one Zn atom on free-standing monolayer 1T-PtS2 with two S vacancies, one in each face and as close as they can be / HSE06+rVV10 on r2SCAN+rVV10 geometries (remark: not checked against measurements; the empty opening is metastable; a trap on the path costs more to leave) / barrier to pass through the sheet from where it lands 0.87 eV
one Ir atom on free-standing monolayer 1H-WSe2 with two Se vacancies, one in each face and as close as they can be / rev-vdW-DF2 on r2SCAN+rVV10 geometries (remark: not checked against measurements; leaving the opening costs more) / barrier to pass through the sheet from where it lands 0.80 eV
single Mn atom on freestanding 1H-WSe2 monolayer with an Se divacancy formed by removing the top and bottom Se atoms of one column / rev-vdW-DF2 on r2SCAN+rVV10 geometries (remark: not checked against measurements; assumes that the spin changes freely) / barrier to pass through the sheet from where it lands 2.09 eV
single Mn atom on free-standing graphene with a six-atom vacancy (one ring removed) whose 6 edge atoms are each terminated by one H / r2SCAN+rVV10 (remark: not checked against measurements; assumes that the spin changes freely) / barrier to pass through the sheet from where it lands 1.57 eV
single Li atom on freestanding 1H-phase WS2 monolayer with both S atoms removed from each of two neighbouring columns / rev-vdW-DF2 on r2SCAN+rVV10 geometries (remark: not checked against measurements; the top is a crossing of two electronic states) / barrier to pass through the sheet from where it lands 3.25 eV
one Y atom on free-standing graphene with a divacancy rebuilt as three pentagons and three heptagons / rev-vdW-DF2 on r2SCAN+rVV10 geometries (remark: not checked against measurements; an electronic state is unsure) / barrier to pass through the sheet from where it lands 6.12 eV
single Ru atom on unsupported 1H-phase TaS2 monolayer with one substitutional O at an upper-face S site / RPBE on rev-vdW-DF2 geometries (remark: not checked against measurements; a trap on the path costs more to leave; from below, a trap on the path costs more to leave) / barrier to pass through the sheet from where it lands (from above) 1.96 eV / barrier to pass through the sheet from where it lands (from below) 2.58 eV
one Ca atom on free-standing monolayer h-BN with a single B vacancy / RPBE on r2SCAN+rVV10 geometries (remark: not checked against measurements; leaving the opening costs more) / barrier to pass through the sheet from where it lands 3.16 eV
one Rh atom on free-standing monolayer 1H-MoS2 with O in place of both S atoms of one column / rev-vdW-DF2 on r2SCAN+rVV10 geometries (remark: not checked against measurements) / barrier to pass through the sheet from where it lands 3.09 eV
isolated Na atom on defective free-standing ML 1T-TiS2 (one V_S, upper S sublayer) / r2SCAN+rVV10 (remark: not checked against measurements) / barrier to pass through the sheet from where it lands (from above) 3.99 eV / barrier to pass through the sheet from where it lands (from below) 3.96 eV
lone Na atom on a substrate-free pristine 1T-PtSe2 single layer / r2SCAN+rVV10 (remark: not checked against measurements) / barrier to pass through the sheet from where it lands 4.14 eV
isolated Al atom on defective free-standing ML 1T-HfS2 (one V_S, upper S sublayer) / HSE06+rVV10 on r2SCAN+rVV10 geometries (remark: not checked against measurements) / barrier to pass through the sheet from where it lands (from above) 2.34 eV / barrier to pass through the sheet from where it lands (from below) 1.73 eV